{"formula": "TeSe2", "sg": "R-3m", "case": "Fe_Te center", "xc": "r2SCAN+rVV10 with HSE06 band edges", "remark": "further charges may be stable", "number of unpaired electrons in the +1 charge state": 3, "number of unpaired electrons in the -1 charge state": 5}